First-principles data

Calculations on the (11-23) surface of ZrNb7 (space group R-3m) with r²SCAN yield a surface energy of 2.15 J/m2.
Calculations on spinel Mg₂GeO₄ with the RPA on formation and cohesion (on r²SCAN's orbitals) yield a cohesive energy by the RPA of 5.00 eV per atom and a formation energy by the RPA of -2.65 eV per atom.
With AFQMC on the volume (with the RPA's size correction), we obtain for AgGaSnSe₄ (space group I4̄) a volume by AFQMC of 26.59 Å³ per atom, a correction by AFQMC to the volume of -3.2 % and a bulk modulus by AFQMC of 30 GPa.
Calculations on Zn₂Ge₂AsP₃(101) surface (space group C2) with r²SCAN yield a surface energy of 0.88 J/m2.
With the RPA on formation and cohesion (on r²SCAN's orbitals), we obtain for LaZnAl (space group C2/m) a formation energy by the RPA of -0.455 eV per atom.
Calculations on KLiS (space group P4/nmm) with AFQMC on cohesion (against r²SCAN+rVV10) yield a correction by AFQMC to the cohesive energy of -0.04 eV per atom.
With HSE06, we obtain for NaBiHf₂O₆ (space group Pmn2₁) a computed least direct gap of 4.62 eV, a density of 8.78 g/cm³ and an energy above competing phases of 32 meV/atom.
With r²SCAN+U, we obtain for Co₂V₂O₇ (space group P2₁/c) a magnetic moment of 0.00 μB/atom.
Calculations on Co(NO₃)₂·2H₂O (space group P2₁/c) with HSE06 yield a mean altermagnetic splitting in HSE06 of 0.010 eV.
With PBEsol+DMFT at 600 K with a fixed double counting, paramagnetic, we obtain for TiNb₂C₃ (space group C2/m) a paramagnet's gap by DMFT of 0.0 eV, a mass enhancement by DMFT of 1.07, an electronic heat capacity coefficient γ by DMFT, per formula unit of 5.2 mJ/(mol K²), a largest instantaneous local moment along one axis by DMFT of 1.65 μB and a paramagnet's largest lasting local moment along one axis by DMFT of 0.03 μB.
Calculations on NbFeAl (space group Amm2) with r²SCAN yield a magnetic moment of 0.32 μB/atom.
Calculations on TiO(SO₄) (space group Pnma) with r²SCAN, harmonic yield a lowest optical phonon at Γ (negative if imaginary) by r2SCAN of -87 cm⁻¹, a highest phonon at Γ without the LO shift by r2SCAN of 1267 cm⁻¹, a lowest phonon among the waves that double the cell (negative if imaginary) by r2SCAN of -88 cm⁻¹, a most imaginary phonon (negative, or 0 if there is none) by r2SCAN of -88 cm⁻¹ and a top of the phonon spectrum by r2SCAN of 1284 cm⁻¹.